Calculated properties

Ba₂CoRhO₆ (I4/mmm) / r2SCAN+U / spontaneous magnetization 0.54 T / DOS spin polarization at EF -100 %
Cs₃CeU₂Te₆ (C2/m) / r2SCAN+rVV10 / spontaneous magnetization 0.16 T
BaBiCr2O8 (C2/m) / r2SCAN+U / spontaneous magnetization 0.055 T / DOS spin polarization at EF 100 %
CsNpSnSe₃ (P2₁/m) / r2SCAN+rVV10 / spontaneous magnetization 0.22 T
Ba₄AgP (P4/mmm) / r2SCAN meta-GGA / spontaneous magnetization 0.001 T
Sc₂V₂O₇ (Fd3̄m) / r2SCAN+U / spontaneous magnetization 0.20 T
Ti₂Mn₃Fe (R3̄m) / r2SCAN meta-GGA / spontaneous magnetization 0.79 T / DOS spin polarization at EF 52 %
WNi₆Rh₂ (C2/m) / r2SCAN meta-GGA / spontaneous magnetization 0.37 T / DOS spin polarization at EF -39 %
NaCaUBr₆ (P3̄1c) / r2SCAN+U / spontaneous magnetization 0.11 T
Cs₂U₂ZrSe₆ (C2/m) / r2SCAN+rVV10 / spontaneous magnetization 0.19 T / DOS spin polarization at EF 100 %
cuprosklodowskite (CuU₂Si₂O₁₀(OH)₂·6H₂O) / r2SCAN+U / spontaneous magnetization 0.030 T
Y₅Sc₄Mg (P2/m) / r2SCAN meta-GGA / spontaneous magnetization 0.21 T / DOS spin polarization at EF -5 %
Mn₃Ge₅Br₁₆ (Cm) / r2SCAN+U+rVV10 / spontaneous magnetization 0.083 T
YFeNi2 (R-3m) / r2SCAN meta-GGA / spontaneous magnetization 0.64 T / DOS spin polarization at EF -11 %
Sc₅Ti (Cmmm) / r2SCAN meta-GGA / spontaneous magnetization 0.17 T / DOS spin polarization at EF 19 %
La5Si4 (P41212) / r2SCAN meta-GGA / spontaneous magnetization 0.091 T / DOS spin polarization at EF 23 %
Eu(BH₄)₂ (Pbcn) / r2SCAN meta-GGA / spontaneous magnetization 0.78 T
Fe(SO₄)₂ (R3) / r2SCAN+U / spontaneous magnetization 0.21 T
Nb₅Cr₄Fe (P4/mmm) / r2SCAN meta-GGA / spontaneous magnetization 0.16 T / DOS spin polarization at EF -57 %
Ba3LaMg4 (P4/mmm) / r2SCAN meta-GGA / spontaneous magnetization 0.010 T / DOS spin polarization at EF -7 %
Cs₃La₂PuTe₆ (C2/m) / r2SCAN+rVV10 / spontaneous magnetization 0.12 T
BaIrF₆ (R3̄m) / r2SCAN meta-GGA / spontaneous magnetization 0.099 T
Ag2MnSbS4 (Pmn21) / r2SCAN meta-GGA / spontaneous magnetization 0.24 T / DOS spin polarization at EF 89 %
Cs2CuBrCl3 (I4mm) / r2SCAN+rVV10 / spontaneous magnetization 0.055 T / DOS spin polarization at EF -100 %
Cs₄ScPu₃S₈ (R3̄m) / r2SCAN+rVV10 / spontaneous magnetization 0.38 T
LiCdRuF₆ (P3̄1c) / r2SCAN meta-GGA / spontaneous magnetization 0.10 T
BaLuFe4O7 (P21) / r2SCAN+U / spontaneous magnetization 0.066 T
ZrTi₃Zn₈ (P3m1) / r2SCAN meta-GGA / spontaneous magnetization 0.34 T / DOS spin polarization at EF -5 %
Ba₂MnInTe₅ (Cmc2₁) / r2SCAN+rVV10 / spontaneous magnetization 0.15 T / DOS spin polarization at EF 93 %
Tl₂PuO₂Cl₄ (C2/m) / r2SCAN+U / spontaneous magnetization 0.099 T
KTl₂MoF₆ (Fm3̄m) / r2SCAN+U / spontaneous magnetization 0.19 T
Ca₈Al₂Bi (Immm) / r2SCAN meta-GGA / spontaneous magnetization 0.054 T / DOS spin polarization at EF 1 %